Relaxed structures from a DFT study of these cases:
- C on O's site with added H near the interface of amorphous HfO2 on amorphous InGa3Zn2O8
- C on O's site near the interface of amorphous HfO2 on amorphous InGa3Zn2O8

They can include metastable forms and reference structures, such as a clean host or a free molecule. Learned potentials proposed many of the starting structures, and made any amorphous part.

A periodic cell (CGa30Hf40In10O159Zn20, charge +2), relaxed in HSE06:
260
Lattice="11 0 0 0 11 0 0 0 25.96" pbc="T T T"
O 6.37 8.376 0.006
Ga 0.898 4.905 0.179
O 0.63 1.405 0.422
Ga 1.879 9.341 0.539
O 4.434 10.93 0.632
O 4.588 5.732 0.751
O 0.615 8.037 0.792
Zn 4.9 1.835 0.932
O 10.322 5.848 0.949
O 3.513 8.444 0.892
In 9.697 2.44 0.984
O 7.764 9.949 1.336
O 1.896 5.602 1.621
Zn 7.352 0.831 1.74
O 7.264 5.836 1.718
Zn 7.186 7.946 1.767
In 9.84 9.828 1.819
O 1.075 10.364 1.891
O 3.24 1.946 2.022
Ga 1.454 1.316 2.117
Zn 5.795 4.541 2.057
Ga 4.609 9.753 2.07
O 6.299 2.601 2.155
Zn 2.751 3.833 2.183
Ga 0.557 6.815 2.265
O 9.151 7.788 2.306
O 9.427 0.882 2.427
In 3.543 6.793 2.408
O 0.895 3.148 2.514
O 8.998 3.696 2.485
Ga 9.004 5.57 2.501
O 5.362 8.092 2.794
O 5.841 0.052 2.969
O 4.164 4.733 3.242
O 1.777 7.861 3.171
O 3.407 10.172 3.406
O 10.689 5.795 3.545
Zn 4.121 1.024 3.592
Zn 7.678 2.88 3.608
Ga 1.567 9.691 3.651
O 1.212 0.756 3.997
Ga 0.385 4.146 3.98
O 10.346 9.646 3.964
O 8.282 6.051 4.244
In 10.134 0.79 4.441
Ga 6.819 10.663 4.445
In 9.142 7.943 4.467
O 3.76 6.873 4.642
Ga 5.605 7.879 4.64
O 7.225 8.919 4.657
O 8.071 1.023 4.864
O 10.337 2.976 4.972
Ga 3.603 4.998 4.996
O 3.684 2.071 5.09
O 6.774 3.605 5.109
O 1.792 4.673 5.142
O 1.729 9.346 5.491
Ga 7.357 5.251 5.562
O 6.106 6.543 5.761
Ga 2.911 8.031 5.792
O 5.886 0.309 5.898
In 1.977 1.25 5.894
Zn 5.168 2.828 6.002
O 4.662 8.749 6.172
O 9.82 7.808 6.443
O 10.884 0.227 6.457
O 4.24 4.477 6.638
Zn 0.149 9.194 6.595
Ga 7.464 1.227 6.666
Ga 10.43 3.351 6.753
Zn 1.617 5.269 7.05
Ga 4.742 10.411 6.989
O 1.064 2.587 7.195
O 2.212 7.174 7.238
O 3.049 0.058 7.265
O 8.103 5.313 7.289
O 10.729 5.029 7.384
Zn 5.856 7.397 7.409
O 6.289 2.324 7.538
O 9.042 2.347 7.492
Ga 9.555 6.452 7.631
O 8.284 10.777 7.58
Ga 9.916 0.64 7.941
Ga 4.201 4.337 8.527
O 0.617 9.395 8.537
In 7.52 3.775 8.59
O 5.633 10.392 8.588
O 7.305 7.866 8.665
Ga 2.216 10.326 8.736
O 4.738 6.827 8.806
Ga 7.337 9.689 8.802
Zn 1.711 2.383 8.919
O 2.514 5.063 8.857
Ga 3.004 7.192 8.926
O 3.772 2.591 9.044
Zn 5.477 1.458 9.257
O 5.801 4.616 9.336
O 10.051 7.012 9.381
O 3.357 9.062 9.369
O 10.196 0.918 9.7
O 1.918 0.642 9.922
Ga 0.429 8.151 9.886
O 7.181 2.291 10.011
In 6.343 6.534 10.149
O 1.821 6.984 10.341
O 7.917 10.492 10.334
O 8.125 5.049 10.446
Ga 8.558 1.197 10.496
O 1.182 3.12 10.611
Ga 4.552 9.777 10.624
Ga 1.817 4.965 10.669
O 4.636 0.586 10.792
Ga 9.596 6.032 10.922
Zn 0.51 0.07 11.092
In 3.213 2.12 11.134
O 6.1 8.849 11.25
O 3.372 4.24 11.468
O 0.631 9.112 11.454
O 0.149 5.212 11.581
Zn 7.384 3.535 11.717
O 5.352 6.399 11.916
O 8.806 2.195 12.004
Ga 7.39 9.98 12.088
In 10.678 3.021 12.182
O 3.614 9.17 12.228
Ga 1.962 8.291 12.492
Ga 4.612 4.9 12.593
C 9.298 7.099 12.567
O 0.016 0.874 12.769
O 2.776 1.276 12.911
Zn 5.329 8.033 12.91
O 6.002 3.725 12.97
O 2.252 6.507 13.028
O 8.147 7.324 13.027
O 6.034 10.993 13.067
Zn 9.387 10.869 13.196
O 10.317 7.239 13.315
Zn 3.978 10.794 13.353
O 1.169 3.493 13.615
O 9.662 4.402 13.624
Hf 0.516 5.416 13.823
Hf 1.397 1.5 14.343
O 4.381 5.215 14.436
O 1.955 8.52 14.392
Hf 6.606 0.86 14.725
O 5.067 7.995 14.801
Zn 8.518 6.768 14.928
Hf 3.287 6.924 14.893
O 8.401 10.966 15.011
O 4.998 2.053 15.144
O 7.591 2.661 15.138
Hf 5.891 3.942 15.118
O 2.908 10.884 15.057
O 10.402 2.243 15.236
O 0.347 10.886 15.32
O 1.756 5.664 15.444
Hf 9.222 3.908 15.598
O 7.358 5.29 15.551
O 10.205 5.812 15.587
O 5.529 10.55 15.762
O 2.368 2.254 15.963
Hf 1.585 9.501 16.116
Hf 9.735 0.692 16.246
O 8.001 8.072 16.162
Hf 4.007 0.874 16.52
Hf 6.164 8.794 16.594
O 2.856 7.831 16.714
O 0.044 8.094 16.769
O 0.041 3.951 17.073
O 5.558 4.004 17.123
Hf 0.644 6.165 17.075
O 5.482 7.074 17.485
Hf 1.818 3.128 17.63
O 8.51 4.265 17.555
O 2.611 10.56 17.611
O 5.755 1.147 17.732
O 10.266 10.341 17.683
Hf 6.899 5.561 17.833
Hf 9.198 8.526 17.807
O 9.369 1.765 17.938
O 7.571 9.8 17.891
O 2.237 5.056 18.06
O 3.471 2.076 18.238
O 5.119 9.484 18.292
Hf 3.753 7.99 18.56
O 0.894 1.707 18.7
O 8.264 6.876 18.655
Hf 9.956 3.622 18.847
Hf 5.36 2.862 18.872
O 10.748 5.756 18.888
O 1.701 7.601 19.082
Hf 6.428 10.92 19.299
Hf 10.118 0.452 19.357
Hf 2.706 0.477 19.513
O 6.142 4.776 19.502
O 10.152 8.399 19.625
O 6.975 2.084 19.835
O 3.877 6.423 19.774
Hf 1.782 5.698 19.988
O 4.653 0.903 20.144
O 3.218 9.455 20.128
O 0.823 3.882 20.165
O 8.808 4.546 20.185
O 0.841 10.729 20.202
O 8.398 10.796 20.187
Hf 9.472 6.503 20.432
O 9.841 2.155 20.535
O 4.277 3.436 20.513
Hf 0.971 8.757 20.629
O 6.189 9.767 21.061
O 2.365 1.674 21.213
Hf 7.671 3.258 21.318
Hf 4.785 5.294 21.267
O 0.426 6.762 21.316
O 8.083 7.684 21.332
Hf 0.575 2.417 21.557
O 2.671 5.56 21.796
Hf 4.404 9.046 21.909
Hf 8.15 9.625 21.861
Hf 4.262 2.007 22.047
O 6.679 4.883 22.049
O 10.323 9.502 21.976
O 5.343 7.182 22.07
O 2.34 8.402 22.195
O 9.17 5.667 22.413
O 6.276 2.147 22.52
O 4.187 10.957 22.553
Hf 7.297 6.663 22.944
O 8.73 2.856 22.998
O 4.278 3.977 22.951
O 0.535 3.562 23.148
Hf 1.683 6.742 23.126
O 0.45 0.999 23.261
O 8.723 10.78 23.523
O 7.34 8.667 23.56
Hf 10.711 10.191 23.776
Hf 9.661 4.445 23.93
O 0.36 8.223 23.981
O 4.341 8.928 24.031
O 3.22 1.743 24.092
Hf 7.159 2.186 24.401
O 3.168 6.348 24.439
O 0.356 5.822 24.532
O 5.865 5.942 24.497
O 6.119 0.316 24.644
Hf 3.96 10.868 24.574
Hf 1.313 2.213 24.688
O 8.595 6.42 24.695
Hf 4.201 4.483 24.823
O 1.958 10.328 24.973
O 8.133 3.844 25.194
Hf 7.546 9.982 25.175
Hf 4.722 7.458 25.35
O 5.503 3.016 25.411
Hf 10.226 7.391 25.408
O 10.746 3.527 25.529
O 9.656 9.425 25.529
O 2.396 3.831 25.59
Zn 7.266 5.438 25.821
O 8.234 1.211 25.879

A periodic cell (CGa30Hf40In10O159Zn20, charge +1, net moment 1 μB), relaxed in HSE06:
260
Lattice="11 0 0 0 11 0 0 0 25.96" pbc="T T T"
O 6.248 8.43 0.016
Ga 0.857 4.866 0.172
O 0.642 1.365 0.417
Ga 1.786 9.398 0.577
O 4.268 0.014 0.668
O 4.501 5.766 0.742
O 10.276 5.879 0.937
O 0.417 8.176 0.885
O 3.417 8.482 0.913
Zn 4.769 1.907 1.013
In 9.758 2.465 1.12
O 7.739 9.976 1.282
Zn 7.31 0.864 1.677
O 1.814 5.549 1.652
O 7.178 5.872 1.713
Zn 7.071 7.992 1.775
In 9.792 9.801 1.843
O 1.062 10.408 1.987
O 6.224 2.654 2.149
Zn 5.694 4.601 2.079
Ga 4.486 9.8 2.093
Ga 1.41 1.318 2.161
O 3.156 2.052 2.211
Ga 0.5 6.806 2.263
O 0.597 3.054 2.408
In 3.457 6.788 2.449
O 8.987 7.795 2.394
O 9.366 0.867 2.468
O 8.927 3.766 2.578
Ga 8.883 5.662 2.557
Zn 2.6 3.872 2.706
O 5.779 0.074 2.936
O 5.213 8.104 2.855
O 1.721 7.881 3.137
O 4.209 4.931 3.373
O 3.363 10.19 3.512
Zn 7.547 2.908 3.618
O 10.591 5.834 3.552
Zn 4.053 1.04 3.731
Ga 1.528 9.683 3.746
Ga 0.129 4.101 3.881
O 10.257 9.666 4.01
O 1.161 0.782 4.113
O 8.197 6.074 4.336
Ga 6.746 10.681 4.42
In 10.075 0.81 4.506
In 9.029 7.986 4.544
O 1.863 4.317 4.577
Ga 5.429 7.905 4.701
O 7.072 8.925 4.713
O 8 1.031 4.88
O 3.464 6.927 4.873
O 10.243 2.997 5.056
O 6.622 3.59 5.128
Ga 3.434 5.087 5.149
O 3.658 2.027 5.283
Ga 7.221 5.226 5.586
O 1.571 9.299 5.591
O 5.882 6.46 5.706
O 5.805 0.332 5.868
In 1.87 1.35 6.027
Ga 2.739 8.043 6.111
Zn 5.034 2.984 6.166
O 4.545 8.735 6.313
O 9.683 7.945 6.529
O 10.796 0.384 6.603
Ga 7.359 1.222 6.666
Zn 10.989 9.364 6.71
Ga 10.418 3.474 6.811
O 4.026 4.588 6.849
Ga 4.691 10.457 7.004
O 1.049 2.761 7.324
O 7.949 5.224 7.306
O 10.533 5.215 7.349
O 2.986 0.046 7.363
Zn 5.577 7.248 7.389
O 6.282 2.398 7.576
O 9.057 2.431 7.583
O 8.233 10.862 7.624
Ga 9.122 6.639 7.705
O 2.071 7.39 7.697
Zn 1.096 5.753 8.132
Ga 9.801 0.74 8.156
O 7.321 7.667 8.229
O 5.732 10.487 8.495
Ga 7.373 9.5 8.645
In 7.662 3.665 8.714
O 0.473 9.715 8.66
Ga 4.189 4.673 8.784
O 4.514 6.695 8.896
Ga 2.21 10.342 8.883
Zn 1.768 2.629 9.031
Zn 5.436 1.551 9.163
O 3.764 2.874 9.161
O 9.948 6.934 9.417
Ga 2.825 7.403 9.456
O 5.988 4.697 9.578
O 2.394 5.43 9.577
O 3.433 9.194 9.654
O 8.921 9.485 9.838
O 1.925 0.767 9.966
O 9.877 1.044 9.992
Ga 10.697 8.644 9.971
O 7.15 2.082 10.094
In 6.276 6.722 10.148
O 6.386 8.906 10.346
O 8.774 4.253 10.545
O 1.33 7.761 10.612
Ga 4.844 9.911 10.706
O 4.812 0.719 10.775
O 1.121 3.128 10.773
Ga 8.304 0.992 10.998
Ga 9.434 5.951 10.975
Zn 0.427 0.381 11.074
In 3.268 1.973 11.232
Ga 1.831 4.797 11.364
Ga 7.993 9.047 11.373
Zn 7.234 3.487 11.593
O 3.502 3.99 11.71
O 10.982 5.272 11.744
O 5.041 6.638 11.829
O 10.974 9.512 11.791
C 8.18 7.198 11.945
In 10.303 3.127 12.075
O 7.738 10.664 12.19
O 8.34 2.08 12.523
Ga 4.701 5.018 12.534
Ga 1.116 7.96 12.49
O 4.798 9.43 12.467
O 10.963 1.216 12.767
O 2.125 6.247 12.837
O 2.801 0.85 12.916
O 6.198 4.087 12.994
O 7.639 7.019 13.149
Zn 5.723 7.9 13.168
O 1.255 3.593 13.393
Zn 10.367 10.371 13.439
O 10.652 7.332 13.501
Zn 3.53 10.155 13.627
O 9.703 4.174 13.854
Hf 0.326 5.416 13.913
O 2.164 8.587 13.982
Hf 7.392 0.818 14.119
Hf 1.528 1.787 14.13
O 4.335 5.234 14.39
O 5.711 2.017 14.749
Hf 3.202 6.902 14.718
Zn 9.02 7.181 14.663
O 8.911 10.652 14.688
O 4.992 7.892 14.935
O 0.556 10.793 15.031
Hf 5.789 4.016 15.069
O 6.137 10.589 15.264
O 8.427 2.079 15.364
O 1.719 5.642 15.407
O 2.968 2.326 15.517
O 3.32 10.516 15.524
O 7.396 5.008 15.639
O 0.297 2.205 15.736
O 10.138 5.849 15.681
Hf 9.206 3.975 15.876
O 8.002 7.982 16.039
Hf 9.924 0.791 16.102
Hf 4.587 0.95 16.135
Hf 1.59 9.437 16.166
Hf 6.173 8.842 16.447
O 2.756 7.689 16.586
O 0.026 8.062 16.702
O 5.424 3.938 17.053
O 10.995 4.079 17.121
Hf 0.723 6.168 17.128
Hf 1.817 2.951 17.16
O 5.528 7.147 17.548
O 10.137 10.341 17.485
O 5.945 1.177 17.614
Hf 9.153 8.463 17.73
O 8.47 4.221 17.758
Hf 6.866 5.548 17.836
O 9.534 1.801 17.869
O 3.503 1.856 17.898
O 7.496 9.646 17.904
O 4.941 9.68 17.913
O 2.138 10.09 17.888
O 2.208 4.783 18.032
O 1.051 1.729 18.547
Hf 3.715 8.031 18.451
O 8.273 6.813 18.635
Hf 5.274 2.801 18.821
O 10.778 5.728 18.942
Hf 10.079 3.613 18.953
O 1.685 7.464 18.971
Hf 10.097 0.39 19.241
Hf 6.42 10.918 19.221
Hf 2.685 0.473 19.329
O 6.134 4.69 19.468
O 10.155 8.408 19.528
O 3.863 6.403 19.67
O 6.916 2.055 19.805
Hf 1.798 5.579 19.942
O 4.634 0.911 19.984
O 3.272 9.384 20.077
O 8.379 10.778 20.093
O 0.792 10.753 20.181
O 0.757 3.858 20.34
O 8.889 4.508 20.316
O 9.905 2.037 20.448
O 4.198 3.427 20.453
Hf 9.474 6.494 20.461
Hf 0.983 8.741 20.503
O 6.142 9.741 20.916
O 2.374 1.574 21.13
Hf 4.738 5.312 21.218
Hf 7.557 3.275 21.277
O 0.422 6.777 21.272
O 8.052 7.675 21.306
Hf 0.574 2.244 21.55
O 2.668 5.593 21.762
Hf 8.104 9.622 21.791
Hf 4.379 9.048 21.877
O 10.271 9.442 21.925
Hf 4.207 2.004 22.022
O 6.631 4.921 22.011
O 5.28 7.182 22.015
O 2.289 8.435 22.135
O 6.215 2.159 22.514
O 9.139 5.755 22.518
O 4.248 10.965 22.534
O 8.691 2.812 22.895
O 4.235 3.972 22.918
Hf 7.228 6.698 22.962
O 0.492 3.449 23.131
Hf 1.636 6.774 23.087
O 0.429 0.927 23.25
O 7.135 8.738 23.445
O 8.665 10.748 23.463
Hf 10.656 10.141 23.728
Hf 9.683 4.34 23.823
O 3.169 1.714 24.019
O 0.371 8.219 23.992
O 4.25 8.93 24.019
Hf 7.096 2.24 24.416
O 3.092 6.364 24.421
O 0.296 5.796 24.497
O 5.779 5.988 24.479
Hf 3.93 10.867 24.572
O 6.093 0.334 24.716
Hf 1.278 2.172 24.691
Hf 4.138 4.498 24.797
O 8.418 6.746 24.766
O 8.021 4.006 24.975
O 1.926 10.333 24.984
Hf 7.497 9.938 25.117
O 5.42 3.028 25.418
Hf 10.186 7.371 25.387
Hf 4.614 7.472 25.369
O 10.665 3.509 25.527
O 2.324 3.829 25.477
O 9.594 9.432 25.461
Zn 7.233 5.536 25.804
O 8.226 1.388 25.899

A periodic cell (CGa30Hf40In10O159Zn20), relaxed in HSE06:
260
Lattice="11 0 0 0 11 0 0 0 25.96" pbc="T T T"
O 6.25 8.425 0.024
Ga 0.862 4.864 0.169
O 0.655 1.369 0.417
Ga 1.793 9.399 0.581
O 4.263 0.014 0.661
O 4.504 5.765 0.741
O 10.286 5.879 0.928
O 0.42 8.179 0.875
O 3.424 8.481 0.915
Zn 4.775 1.904 1.015
In 9.768 2.471 1.126
O 7.753 9.975 1.276
O 1.823 5.55 1.647
Zn 7.322 0.87 1.666
O 7.182 5.877 1.716
Zn 7.075 7.996 1.792
In 9.804 9.806 1.846
O 1.07 10.411 1.984
O 6.231 2.656 2.141
Zn 5.701 4.605 2.098
Ga 4.488 9.801 2.092
Ga 1.419 1.321 2.168
O 3.165 2.057 2.213
Ga 0.506 6.806 2.254
O 0.6 3.058 2.407
O 8.999 7.796 2.394
O 9.37 0.874 2.47
In 3.464 6.792 2.471
O 8.924 3.771 2.572
Ga 8.883 5.665 2.572
Zn 2.618 3.877 2.715
O 5.788 0.074 2.909
O 5.215 8.107 2.875
O 1.723 7.887 3.124
O 4.218 4.944 3.383
O 10.597 5.833 3.543
O 3.365 10.2 3.504
Zn 7.555 2.905 3.623
Zn 4.061 1.042 3.741
Ga 1.53 9.682 3.756
Ga 0.145 4.105 3.888
O 10.28 9.679 3.997
O 1.17 0.788 4.111
O 8.2 6.086 4.343
Ga 6.765 10.68 4.388
In 10.085 0.824 4.52
In 9.058 7.992 4.547
O 1.879 4.322 4.569
Ga 5.442 7.914 4.732
O 7.095 8.929 4.689
O 8.003 1.038 4.874
O 3.451 6.931 4.889
O 10.258 3.01 5.064
O 6.607 3.621 5.096
Ga 3.437 5.097 5.177
O 3.661 2.036 5.285
Ga 7.222 5.237 5.598
O 1.597 9.295 5.596
O 5.878 6.465 5.731
O 5.79 0.335 5.809
In 1.879 1.344 6.038
Zn 5.043 2.999 6.163
Ga 2.758 8.041 6.155
O 4.567 8.731 6.326
O 9.771 7.941 6.491
O 10.813 0.397 6.602
Ga 7.324 1.188 6.661
Zn 0.024 9.385 6.733
Ga 10.461 3.52 6.819
O 4.048 4.592 6.864
Ga 4.694 10.464 6.978
O 1.07 2.759 7.32
O 7.937 5.248 7.321
O 10.547 5.259 7.327
O 2.993 0.039 7.362
Zn 5.665 7.23 7.458
O 6.308 2.417 7.55
O 9.112 2.483 7.605
O 8.27 10.896 7.61
Ga 9.098 6.7 7.69
O 2.126 7.418 7.76
O 7.426 7.765 8.084
Ga 9.818 0.795 8.155
Zn 0.971 5.907 8.305
O 5.772 10.585 8.419
Ga 7.394 9.537 8.631
In 7.691 3.668 8.718
O 0.521 9.716 8.665
Ga 4.211 4.667 8.807
Ga 2.253 10.332 8.902
Zn 1.778 2.645 9.03
O 4.607 6.676 8.966
Zn 5.454 1.553 9.153
O 3.768 2.863 9.163
O 10.048 6.911 9.379
Ga 2.915 7.401 9.509
O 5.985 4.612 9.63
O 2.41 5.448 9.61
O 3.492 9.208 9.68
O 8.978 9.479 9.812
O 1.948 0.767 9.971
O 9.896 1.052 10.001
Ga 10.731 8.653 9.974
O 7.186 2.042 10.063
O 6.419 8.995 10.27
In 6.323 6.628 10.356
O 8.815 4.218 10.568
O 1.375 7.777 10.625
Ga 4.896 9.925 10.743
O 4.853 0.734 10.798
O 1.099 3.131 10.758
Ga 8.316 0.955 11.003
Ga 9.435 5.973 10.98
Zn 0.445 0.391 11.079
In 3.284 1.955 11.228
Ga 8.024 8.979 11.323
Ga 1.825 4.785 11.371
Zn 7.188 3.469 11.551
O 3.479 3.956 11.738
O 10.991 5.289 11.741
C 8.047 7.109 11.78
O 0.009 9.523 11.796
O 4.848 6.667 11.882
In 10.267 3.142 12.029
O 7.843 10.599 12.197
O 8.266 2.056 12.528
Ga 1.116 7.962 12.495
O 4.877 9.453 12.505
Ga 4.648 5.018 12.56
O 10.922 1.233 12.761
O 2.774 0.826 12.906
O 2.114 6.238 12.864
O 6.177 4.108 12.971
O 7.57 7.01 13.122
Zn 5.762 7.873 13.185
O 1.243 3.596 13.387
Zn 10.326 10.364 13.417
O 10.652 7.342 13.507
Zn 3.543 10.141 13.616
O 9.691 4.166 13.837
Hf 0.31 5.426 13.902
O 2.172 8.59 13.987
Hf 7.396 0.803 14.102
Hf 1.501 1.79 14.103
O 4.316 5.197 14.43
Zn 8.916 7.133 14.561
O 5.708 2.005 14.726
Hf 3.202 6.887 14.707
O 8.902 10.639 14.707
O 4.98 7.881 14.948
Hf 5.804 4.002 15.045
O 0.544 10.786 15.021
O 6.128 10.582 15.273
O 8.421 2.072 15.358
O 1.706 5.635 15.405
O 2.952 2.307 15.502
O 3.327 10.505 15.52
O 7.398 5.008 15.631
O 0.288 2.202 15.727
O 10.115 5.856 15.668
Hf 9.208 3.974 15.856
O 7.99 7.96 16.029
Hf 9.919 0.783 16.096
Hf 4.584 0.947 16.115
Hf 1.593 9.432 16.14
Hf 6.17 8.829 16.433
O 2.748 7.676 16.582
O 0.031 8.063 16.701
O 5.438 3.918 17.039
Hf 1.812 2.944 17.14
O 10.988 4.074 17.11
Hf 0.711 6.166 17.108
O 5.523 7.132 17.55
O 10.125 10.333 17.481
O 5.936 1.163 17.608
O 8.468 4.208 17.748
Hf 9.15 8.447 17.698
Hf 6.864 5.537 17.819
O 9.527 1.788 17.871
O 3.499 1.855 17.887
O 7.497 9.634 17.897
O 4.946 9.659 17.926
O 2.137 10.085 17.872
O 2.201 4.773 18.025
Hf 3.712 8.019 18.437
O 1.048 1.727 18.536
O 8.273 6.8 18.625
Hf 5.271 2.791 18.807
Hf 10.074 3.601 18.939
O 10.776 5.718 18.935
O 1.681 7.457 18.968
Hf 10.083 0.373 19.236
Hf 6.407 10.898 19.205
Hf 2.676 0.466 19.311
O 6.128 4.683 19.456
O 10.149 8.399 19.515
O 3.856 6.391 19.662
O 6.909 2.047 19.799
Hf 1.792 5.569 19.927
O 4.625 0.9 19.975
O 3.262 9.374 20.071
O 8.364 10.77 20.09
O 0.786 10.745 20.169
O 0.751 3.849 20.337
O 8.886 4.498 20.307
O 9.9 2.025 20.443
O 4.196 3.417 20.445
Hf 9.469 6.489 20.444
Hf 0.979 8.731 20.488
O 6.134 9.729 20.913
O 2.368 1.565 21.123
Hf 4.733 5.303 21.205
Hf 7.554 3.267 21.266
O 0.416 6.772 21.265
O 8.046 7.666 21.3
Hf 0.568 2.236 21.542
O 2.661 5.582 21.752
Hf 8.095 9.612 21.784
Hf 4.371 9.039 21.87
O 10.26 9.438 21.914
Hf 4.203 1.994 22.011
O 6.626 4.912 22.001
O 5.275 7.173 22.008
O 2.285 8.428 22.129
O 6.211 2.15 22.509
O 9.134 5.746 22.509
O 4.245 10.956 22.529
O 8.687 2.807 22.89
O 4.233 3.965 22.912
Hf 7.226 6.686 22.956
O 0.486 3.44 23.124
Hf 1.635 6.766 23.076
O 0.425 0.92 23.248
O 7.134 8.725 23.444
O 8.657 10.742 23.455
Hf 10.648 10.133 23.716
Hf 9.681 4.336 23.818
O 3.166 1.706 24.01
O 0.367 8.212 23.978
O 4.253 8.923 24.018
Hf 7.097 2.234 24.41
O 3.095 6.362 24.413
O 0.298 5.791 24.488
O 5.781 5.984 24.477
Hf 3.929 10.861 24.568
O 6.097 0.326 24.716
Hf 1.277 2.168 24.685
Hf 4.141 4.495 24.791
O 8.422 6.737 24.759
O 8.015 4.007 24.965
O 1.93 10.325 24.98
Hf 7.497 9.926 25.114
O 5.419 3.02 25.408
Hf 10.19 7.367 25.38
Hf 4.615 7.466 25.374
O 9.593 9.425 25.447
O 10.665 3.508 25.523
O 2.325 3.827 25.465
Zn 7.235 5.535 25.808
O 8.234 1.394 25.893
